Calculations on the strontium indium nitride Sr4In2N (space group No. 141) with r2SCAN, with faces that a learned potential relaxed and DFT didn't yield a formation energy of a 5 nm particle, from slabs that a learned potential relaxed and DFT didn't of -0.478 eV per atom.

Calculations on PbZn16Ge8Si7N32 (space group No. 1) with r2SCANh yield a volume of 11 Å³/atom.